1. NbMo$_{7}$ (No. 123): MACE-MPA-0 (machine-learned potential) bulk modulus 304 GPa
2. LaMn$_{2}$SiGeC (No. 99): r2SCAN bulk modulus 95 GPa